Computed values

| Formula | Symmetry | Functional | Mean atomic volume [Å3/atom] |
|---|---|---|---|
| tetragonal Pb$_2$SnTiO$_6$ | P4/mmm | PBEsol | 12.8 |